Task: estimate the DFT-LDA result for Cu2MnGa (Fm-3m) (↑↑↓↓ spin order).
Answer: largest atomic spin magnetic moment 3.230 Bohr magnetons and energy relative to the ferromagnetically initialized state 118.1 meV per Mn atom

Task: estimate the r²SCAN result for HgCoC4N4Se4 (I-4).
Answer: largest atomic spin magnetic moment 2.547 Bohr magnetons

Q: What does r2SCAN+D3(BJ) give for Ni3Nb2S8 (P-3m1) (remark: not the ground state)?
A: The largest atomic spin magnetic moment is 1.340 Bohr magnetons.

Q: What does PBE0 give for MnNiCl6 (P-31m)?
A: The largest atomic spin magnetic moment is 3.247 Bohr magnetons.